First-principles data

β-Si3N4 [P63/m], +1% uniaxial strain along [1-100] | GFN1-xTB (tight binding) | elastic strain energy 0.820 meV per atom | uniaxial stress σ (positive in tension) 2.340 GPa
FeHfSe [F4̄3m], uniaxially strained by +1.2% along [111] | rSCAN (remark: doubtful: it includes the strain energy of another functional's geometry) | elastic strain energy -0.156 meV per atom